DFT results

HfPbS$_{3}$ (R$\bar{3}$), under +0.75% shear between [11$\bar{2}$0] and [0001]
functional: HSE
theoretical E$_{gap}$: 1.83 eV

Ta$_{3}$Hf$_{2}$Cr$_{3}$C$_{8}$ (P2/m), uniaxial [001] strain of +4.5%
functional: GGA-PBEsol
remark: doubtful
density of electronic states g(E) within roughly 0.4 eV on either side of the Fermi level: 0.516 states/eV per atom
spin polarisation of the electronic states near the Fermi level: 33.47 %
strain energy: 27.48 meV/atom

AuNaH$_{2}$S$_{2}$ (Pm)
functional: r²SCAN
remark: doubtful
harmonic mean of the directional hole effective masses: 1.089 m_0

Tl$_{3}$Pd$_{4}$ (R$\bar{3}$)
functional: GGA-PBEsol
elastic modulus C$_{33}$: 197.5 GPa
elastic modulus C$_{44}$: 15.07 GPa
Hill-averaged Poisson ratio: 0.397
longitudinal wave speed c$_{L}$ in a polycrystal: 3.241 km/s
polycrystalline transverse sound velocity: 1.339 km/s
Debye temperature from elastic constants: 171.6 K

In3Sb2As (I4/mmm)
functional: GGA-PBEsol
volume: 25.8 Å3/atom

VNaBr$_{6}$ (F$\bar{4}$3m)
functional: HSE
formation energy per atom: -0.93 eV/atom

Pd$_{2}$Pt$_{5}$Cd (I4/mmm), under +3.6% shear between [001] and [100]
functional: r2SCAN+D3(BJ)
theoretical E$_{gap}$: 0.00 eV

layered CrLiO$_{2}$
functional: r²SCAN
remark: not the ground state
magnetic moment per atom: 0.75 Bohr magnetons per atom